Simulation summary

HSE06+SOC predicts that holes in mercury(II) hydroxide nitrate (No. 14) (remark: The holes are so heavy that they may hop rather than move in bands, which the calculation assumes) has a Seebeck coefficient at 300 K (doping 1e+18 per cm³) of 768 μV/K, a Seebeck coefficient at 300 K (doping 1e+19 per cm³) of 570 μV/K, a Seebeck coefficient at 300 K (doping 1e+20 per cm³) of 372 μV/K and a Seebeck coefficient at 300 K (doping 1e+21 per cm³) of 177 μV/K. HSE06+SOC gives holes in Cu2HgSnTe3Se (Cm) a Seebeck coefficient at 300 K (doping 1e+18 per cm³) of 328 μV/K, a Seebeck coefficient at 300 K (doping 1e+19 per cm³) of 206 μV/K, a Seebeck coefficient at 300 K (doping 1e+20 per cm³) of 88 μV/K and a Seebeck coefficient at 300 K (doping 1e+21 per cm³) of 32 μV/K. HSE06+SOC predicts that holes in c-hafnium(IV) nitride has a Seebeck coefficient at 300 K (doping 1e+18 per cm³) of 506 μV/K, a Seebeck coefficient at 300 K (doping 1e+19 per cm³) of 310 μV/K, a Seebeck coefficient at 300 K (doping 1e+20 per cm³) of 133 μV/K and a Seebeck coefficient at 300 K (doping 1e+21 per cm³) of 40 μV/K. r2SCAN+SOC gives electrons in Be3K4O5 (No. 15) a Seebeck coefficient at 300 K (doping 1e+18 per cm³) of -409 μV/K, a Seebeck coefficient at 300 K (doping 1e+19 per cm³) of -218 μV/K and a Seebeck coefficient at 300 K (doping 1e+20 per cm³) of -68 μV/K. r2SCAN+SOC predicts that electrons in tetragonal barium molybdate has a Seebeck coefficient at 300 K (doping 1e+18 per cm³) of -705 μV/K, a Seebeck coefficient at 300 K (doping 1e+19 per cm³) of -507 μV/K, a Seebeck coefficient at 300 K (doping 1e+20 per cm³) of -313 μV/K and a Seebeck coefficient at 300 K (doping 1e+21 per cm³) of -148 μV/K. HSE06+SOC gives electrons in V5Tl3O14 (No. 157) a Seebeck coefficient at 300 K (doping 1e+18 per cm³) of -686 μV/K, a Seebeck coefficient at 300 K (doping 1e+19 per cm³) of -488 μV/K, a Seebeck coefficient at 300 K (doping 1e+20 per cm³) of -292 μV/K and a Seebeck coefficient at 300 K (doping 1e+21 per cm³) of -108 μV/K. HSE06+SOC gives electrons in LiAs (P21/c) a Seebeck coefficient at 300 K (doping 1e+18 per cm³) of -480 μV/K, a Seebeck coefficient at 300 K (doping 1e+19 per cm³) of -285 μV/K, a Seebeck coefficient at 300 K (doping 1e+20 per cm³) of -116 μV/K and a Seebeck coefficient at 300 K (doping 1e+21 per cm³) of -50 μV/K. HSE06+SOC gives electrons in Ta2La3N5Se2 (No. 139) a Seebeck coefficient at 300 K (doping 1e+18 per cm³) of -392 μV/K, a Seebeck coefficient at 300 K (doping 1e+19 per cm³) of -195 μV/K and a Seebeck coefficient at 300 K (doping 1e+20 per cm³) of -34 μV/K. r2SCAN+SOC predicts that holes in C14H28N2O12Zn (No. 2) (remark: The holes are so heavy that they may hop rather than move in bands, which the calculation assumes) has a Seebeck coefficient at 300 K (doping 1e+18 per cm³) of 719 μV/K, a Seebeck coefficient at 300 K (doping 1e+19 per cm³) of 520 μV/K, a Seebeck coefficient at 300 K (doping 1e+20 per cm³) of 321 μV/K and a Seebeck coefficient at 300 K (doping 1e+21 per cm³) of 109 μV/K. HSE06+SOC gives holes in Ba2Sc2B4O11 (No. 15) a Seebeck coefficient at 300 K (doping 1e+18 per cm³) of 675 μV/K, a Seebeck coefficient at 300 K (doping 1e+19 per cm³) of 477 μV/K, a Seebeck coefficient at 300 K (doping 1e+20 per cm³) of 280 μV/K and a Seebeck coefficient at 300 K (doping 1e+21 per cm³) of 96 μV/K. r2SCAN+SOC gives electrons in Pt2Tl2O7 (No. 227) (remark: The undoped crystal's own electrons and holes change the coefficient by 10 μV/K or more up to 10¹⁸ per cm³ at 900 K, and the second set's often at heavier doping and lower temperature too. Those values hang on the gap, and on giving electrons and holes the same relaxation time. r2SCAN usually makes a gap too narrow. HSE06 gives these bands a gap of 1.70 eV) a Seebeck coefficient at 300 K (doping 1e+18 per cm³) of -403 μV/K, a Seebeck coefficient at 300 K (doping 1e+19 per cm³) of -212 μV/K and a Seebeck coefficient at 300 K (doping 1e+20 per cm³) of -70 μV/K. r2SCAN+SOC predicts that electrons in CuLa3GeS7 (No. 173) has a Seebeck coefficient at 300 K (doping 1e+18 per cm³) of -561 μV/K, a Seebeck coefficient at 300 K (doping 1e+19 per cm³) of -365 μV/K, a Seebeck coefficient at 300 K (doping 1e+20 per cm³) of -186 μV/K and a Seebeck coefficient at 300 K (doping 1e+21 per cm³) of -65 μV/K. HSE06+SOC predicts that electrons in SbAs3Se6 (No. 11) has a Seebeck coefficient at 300 K (doping 1e+18 per cm³) of -426 μV/K, a Seebeck coefficient at 300 K (doping 1e+19 per cm³) of -233 μV/K, a Seebeck coefficient at 300 K (doping 1e+20 per cm³) of -70 μV/K and a Seebeck coefficient at 300 K (doping 1e+21 per cm³) of -18 μV/K. HSE06+SOC predicts that holes in x-Ca2SiO4 (P21/c) (remark: The holes are so heavy that they may hop rather than move in bands, which the calculation assumes) has a Seebeck coefficient at 300 K (doping 1e+18 per cm³) of 770 μV/K, a Seebeck coefficient at 300 K (doping 1e+19 per cm³) of 571 μV/K, a Seebeck coefficient at 300 K (doping 1e+20 per cm³) of 372 μV/K and a Seebeck coefficient at 300 K (doping 1e+21 per cm³) of 168 μV/K. r2SCAN+SOC gives electrons in LiNbO3-type MgTiO3 (R3c) a Seebeck coefficient at 300 K (doping 1e+18 per cm³) of -781 μV/K, a Seebeck coefficient at 300 K (doping 1e+19 per cm³) of -583 μV/K, a Seebeck coefficient at 300 K (doping 1e+20 per cm³) of -385 μV/K and a Seebeck coefficient at 300 K (doping 1e+21 per cm³) of -193 μV/K. HSE06 predicts that holes in zircon dysprosium vanadate has a Seebeck coefficient at 300 K (doping 1e+18 per cm³) of 717 μV/K, a Seebeck coefficient at 300 K (doping 1e+19 per cm³) of 519 μV/K, a Seebeck coefficient at 300 K (doping 1e+20 per cm³) of 323 μV/K and a Seebeck coefficient at 300 K (doping 1e+21 per cm³) of 147 μV/K. HSE06+SOC predicts that holes in Ag2SrGeSe4 (No. 23) has a Seebeck coefficient at 300 K (doping 1e+18 per cm³) of 362 μV/K, a Seebeck coefficient at 300 K (doping 1e+19 per cm³) of 177 μV/K and a Seebeck coefficient at 300 K (doping 1e+20 per cm³) of 52 μV/K. HSE06+SOC gives electrons in Rb2PbSe2O8 (No. 166) a Seebeck coefficient at 300 K (doping 1e+18 per cm³) of -495 μV/K, a Seebeck coefficient at 300 K (doping 1e+19 per cm³) of -300 μV/K, a Seebeck coefficient at 300 K (doping 1e+20 per cm³) of -128 μV/K and a Seebeck coefficient at 300 K (doping 1e+21 per cm³) of -48 μV/K. r2SCAN+SOC gives holes in Cu3AsS4 (P-43m) (remark: The undoped crystal's own electrons and holes change the coefficient by 10 μV/K or more up to 10²¹ per cm³ at 300 K, up to 10²¹ at 600 K and up to 10²¹ at 900 K, and the second set's often at heavier doping and lower temperature too. Those values hang on the overlap, and on giving electrons and holes the same relaxation time. r2SCAN can close a real gap. HSE06 gives these bands no gap) a Seebeck coefficient at 300 K (doping 1e+18 per cm³) of 22 μV/K, a Seebeck coefficient at 300 K (doping 1e+19 per cm³) of 22 μV/K, a Seebeck coefficient at 300 K (doping 1e+20 per cm³) of 22 μV/K and a Seebeck coefficient at 300 K (doping 1e+21 per cm³) of 21 μV/K. HSE06+SOC predicts that holes in Cs4Sb2O5 (No. 8) has a Seebeck coefficient at 300 K (doping 1e+18 per cm³) of 625 μV/K, a Seebeck coefficient at 300 K (doping 1e+19 per cm³) of 428 μV/K, a Seebeck coefficient at 300 K (doping 1e+20 per cm³) of 245 μV/K and a Seebeck coefficient at 300 K (doping 1e+21 per cm³) of 96 μV/K. r2SCAN+SOC predicts that holes in ordered PtSe0.5S1.5 (No. 12) (remark: The undoped crystal's own electrons and holes change the coefficient by 10 μV/K or more up to 10¹⁹ per cm³ at 900 K, and the second set's often at heavier doping and lower temperature too. Those values, of which some even have their sign reversed, hang on the gap, and on giving electrons and holes the same relaxation time. r2SCAN usually makes a gap too narrow. HSE06 gives these bands a gap of 1.45 eV) has a Seebeck coefficient at 300 K (doping 1e+18 per cm³) of 679 μV/K, a Seebeck coefficient at 300 K (doping 1e+19 per cm³) of 481 μV/K, a Seebeck coefficient at 300 K (doping 1e+20 per cm³) of 286 μV/K and a Seebeck coefficient at 300 K (doping 1e+21 per cm³) of 100 μV/K. HSE06+SOC gives holes in PdK4P2S8 (No. 2) a Seebeck coefficient at 300 K (doping 1e+18 per cm³) of 671 μV/K, a Seebeck coefficient at 300 K (doping 1e+19 per cm³) of 473 μV/K, a Seebeck coefficient at 300 K (doping 1e+20 per cm³) of 276 μV/K and a Seebeck coefficient at 300 K (doping 1e+21 per cm³) of 98 μV/K. HSE06+SOC predicts that holes in GaLa5Te8 (No. 82) has a Seebeck coefficient at 300 K (doping 1e+18 per cm³) of 568 μV/K, a Seebeck coefficient at 300 K (doping 1e+19 per cm³) of 370 μV/K, a Seebeck coefficient at 300 K (doping 1e+20 per cm³) of 178 μV/K and a Seebeck coefficient at 300 K (doping 1e+21 per cm³) of 40 μV/K. r2SCAN+SOC gives holes in rhenium ditelluride (No. 2) (remark: The undoped crystal's own electrons and holes change the coefficient by 10 μV/K or more up to 10¹⁹ per cm³ at 600 K and up to 10²⁰ at 900 K, and the second set's often at heavier doping and lower temperature too. Those values hang on the gap, and on giving electrons and holes the same relaxation time. r2SCAN usually makes a gap too narrow. HSE06 gives these bands a gap of 0.81 eV) a Seebeck coefficient at 300 K (doping 1e+18 per cm³) of 557 μV/K, a Seebeck coefficient at 300 K (doping 1e+19 per cm³) of 360 μV/K, a Seebeck coefficient at 300 K (doping 1e+20 per cm³) of 174 μV/K and a Seebeck coefficient at 300 K (doping 1e+21 per cm³) of 34 μV/K. HSE06+SOC gives holes in KY(BH4)4 (Cmcm) a Seebeck coefficient at 300 K (doping 1e+18 per cm³) of 686 μV/K, a Seebeck coefficient at 300 K (doping 1e+19 per cm³) of 488 μV/K, a Seebeck coefficient at 300 K (doping 1e+20 per cm³) of 297 μV/K and a Seebeck coefficient at 300 K (doping 1e+21 per cm³) of 134 μV/K. HSE06+SOC gives holes in Ta12WO33 (C2) (remark: The holes are so heavy that they may hop rather than move in bands, which the calculation assumes) a Seebeck coefficient at 300 K (doping 1e+18 per cm³) of 700 μV/K, a Seebeck coefficient at 300 K (doping 1e+19 per cm³) of 501 μV/K, a Seebeck coefficient at 300 K (doping 1e+20 per cm³) of 302 μV/K and a Seebeck coefficient at 300 K (doping 1e+21 per cm³) of 76 μV/K. HSE06+SOC gives holes in Ag2SrGeSeS3 (No. 1) a Seebeck coefficient at 300 K (doping 1e+18 per cm³) of 386 μV/K, a Seebeck coefficient at 300 K (doping 1e+19 per cm³) of 197 μV/K and a Seebeck coefficient at 300 K (doping 1e+20 per cm³) of 62 μV/K. r2SCAN+SOC predicts that holes in InAg2BSe4 (No. 82) (remark: The undoped crystal's own electrons and holes change the coefficient by 10 μV/K or more up to 10¹⁸ per cm³ at 900 K, and the second set's often at heavier doping and lower temperature too. Those values hang on the gap, and on giving electrons and holes the same relaxation time. r2SCAN usually makes a gap too narrow. HSE06 gives these bands a gap of 1.51 eV) has a Seebeck coefficient at 300 K (doping 1e+18 per cm³) of 600 μV/K, a Seebeck coefficient at 300 K (doping 1e+19 per cm³) of 404 μV/K, a Seebeck coefficient at 300 K (doping 1e+20 per cm³) of 224 μV/K and a Seebeck coefficient at 300 K (doping 1e+21 per cm³) of 98 μV/K. HSE06+SOC gives holes in thorium nitride bromide (No. 129) a Seebeck coefficient at 300 K (doping 1e+18 per cm³) of 696 μV/K, a Seebeck coefficient at 300 K (doping 1e+19 per cm³) of 497 μV/K, a Seebeck coefficient at 300 K (doping 1e+20 per cm³) of 300 μV/K and a Seebeck coefficient at 300 K (doping 1e+21 per cm³) of 117 μV/K. HSE06+SOC gives holes in SnZrS3 (No. 62) a Seebeck coefficient at 300 K (doping 1e+18 per cm³) of 501 μV/K, a Seebeck coefficient at 300 K (doping 1e+19 per cm³) of 305 μV/K, a Seebeck coefficient at 300 K (doping 1e+20 per cm³) of 128 μV/K and a Seebeck coefficient at 300 K (doping 1e+21 per cm³) of 28 μV/K. r2SCAN+SOC gives holes in InSbSe2 (No. 166) (remark: The undoped crystal's own electrons and holes change the coefficient by 10 μV/K or more up to 10²⁰ per cm³ at 300 K, up to 10²⁰ at 600 K and up to 10²⁰ at 900 K, and the second set's often at heavier doping and lower temperature too. Those values hang on the overlap, and on giving electrons and holes the same relaxation time. r2SCAN can close a real gap. HSE06 gives these bands no gap) a Seebeck coefficient at 300 K (doping 1e+18 per cm³) of 4 μV/K, a Seebeck coefficient at 300 K (doping 1e+19 per cm³) of 12 μV/K, a Seebeck coefficient at 300 K (doping 1e+20 per cm³) of 73 μV/K and a Seebeck coefficient at 300 K (doping 1e+21 per cm³) of 39 μV/K. r2SCAN+SOC predicts that electrons in SmCsO2 (No. 194) has a Seebeck coefficient at 300 K (doping 1e+18 per cm³) of -516 μV/K, a Seebeck coefficient at 300 K (doping 1e+19 per cm³) of -320 μV/K, a Seebeck coefficient at 300 K (doping 1e+20 per cm³) of -141 μV/K and a Seebeck coefficient at 300 K (doping 1e+21 per cm³) of -35 μV/K.